| Formula | Space group | Case | Theory | Remark | E_surf [J/m2] |
|---|---|---|---|---|---|
| tetragonal Al4CuIr | I422, tetragonal | (100) surface plane, 12.1 Å film | vdW-DF-cx | doubtful: it includes the strain energy of another functional's geometry | 1.9 |
| In2PSb | R3m | (11-20) surface, 6.6 Å film | DFT-PBE | doubtful: it includes the strain energy of another functional's geometry | 0.4 |